DFT results

crystal & space group & system & theory & remark & result & observed \\
\hline
InGa$_5$As$_3$Sb$_3$ & #1 & - & DFT (LDA) & - & theoretical gap between filled and empty levels 0.128 eV & - \\
MgZr$_3$Pt$_2$PdAl$_2$ & #38 & (110) surface plane, d$_{slab}$ = 3.5 Å & DFT-PBEsol & - & ionization potential 3.81 eV & - \\
Hf$_2$PdH$_2$ & #139 & neutral vacancy on the H sublattice (VH), supercell size: 25 atoms & DFT-HSE06 & - & density of states within about 0.4 eV of the Fermi level 0.511 states/eV per atom & - \\
BaCuPS$_4$ & #82 & (100) surface plane, d$_{slab}$ = 16.9 Å & DFT-PBEsol & - & electron affinity 2.94 eV & - \\
Mg2FeGa3 & P63/mmc & (10-10) surface, 4.5 Å film & DFT-r2SCAN & doubtful & surface energy 0.78 J/m2 & - \\
ZrAg$_4$ & #71 & (001) surface plane, d$_{slab}$ = 21.8 Å & SCAN+rVV10 & - & work function 3.58 eV & - \\
FeCoNi & #62 & - & DFT-PBEsol & - & volume 10.6 Å³/atom & - \\
PtAg2 & P2/m & (100) surface, 6.9 Å film & DFT-HSE06 & - & work function 4.77 eV & - \\
BaPt$_4$Si$_4$ & #87 & (001) surface plane, d$_{slab}$ = 4.6 Å & DFT-HSE06 & doubtful & density of states within about 0.2 eV of the Fermi level 0.260 states/eV per atom & - \\
Ta4N5 & I4/m & Pb substituting for Ta, 1 in 16 & WC & doubtful: it includes the strain energy of another functional's geometry & substitution energy 7.81 eV & - \\
6H-barium ruthenate & - & - & optPBE-vdW & - & formation energy -2.05 eV/atom & - \\
BaMnN$_3$ & - & thin film exposing the (100) face, ~8 Å thick, indexed on the ordered crystal's axes, outermost Mn replaced by Re & DFT-PBEsol & - & density of states within about 0.2 eV of the Fermi level 0.393 states/eV per atom & - \\
CoPdSi & P4/nmm & neutral Si vacancy, 24-atom cell, from the pure elements & r2SCAN+rVV10 & - & formation energy 2.23 eV & - \\
Ca$_2$FeIrO$_6$ & #12 & - & r2SCAN+rVV10 & not the ground state & density of states within about 0.4 eV of the Fermi level 0.268 states/eV per atom; spin polarisation near the Fermi level -62.21 %; largest spin moment on one atom 3.951 μB & - \\
ordered Hf$_{1.5}$Ti$_{0.5}$Pd & #99 & - & DFT-r2SCAN & - & lattice constant a 3.226 Å; lattice constant c 10.65 Å; density 11.93 g/cm³; mean distance to the nearest neighbour 2.829 Å; mean distance from Ti to its 14 nearest neighbours 3.035 Å & - \\
Pd$_2$Te$_2$SeS & #156 & 2D sheet, 3 monolayers & r2SCAN+D3(BJ) & - & theoretical band gap 0.00 eV & - \\
CsNaSb & #139 & substitutional Bi on the Sb site (BiSb), 1-in-10 replacement & DFT-PBEsol & - & substitution energy 0.14 eV & - \\
Fe$_2$Co$_2$Al$_7$ & #12 & (010) surface plane, d$_{slab}$ = 11.1 Å & DFT-HSE06 & doubtful: it includes the strain energy of another functional's geometry & surface energy 1.87 J/m2 & - \\
alpha-germanium nitride & - & substitutional Be on the Ge site (BeGe) (site 2 of 2), 1-in-12 replacement & MACE-MPA-0 (machine-learned potential) & - & substitution energy 0.41 eV & - \\
LaFe$_2$Ga$_9$ & #191 & - & TASK & - & density of states within about 0.4 eV of the Fermi level 0.370 states/eV per atom & - \\
Co$_7$Ga & #225 & neutral vacancy on the Co sublattice (VCo) (next to 12 Co), supercell size: 32 atoms & DFT-PBEsol & - & density of states within about 0.4 eV of the Fermi level 1.381 states/eV per atom; spin polarisation near the Fermi level -61.83 %; largest spin moment on one atom 1.622 μB & - \\
aluminum nitride & #136 & (110) surface plane, d$_{slab}$ = 9.4 Å & HSE12s & - & electron affinity 2.93 eV & AlN (phase not stated): electron affinity = 1.9 eV (clean surface, approximate) \\
Mg$_2$Mo$_3$O$_8$ & #186 & - & DFT-HSE06 & doubtful: it includes the strain energy of another functional's geometry & formation energy -2.20 eV/atom & - \\
Lu$_2$ZnO$_4$ & #12 & substitutional Er on the Lu site (ErLu) (site 2 of 2), 1-in-8 replacement & DFT-PBEsol & - & net spin moment of the cell 3 μB; largest spin moment on one atom 2.865 μB & - \\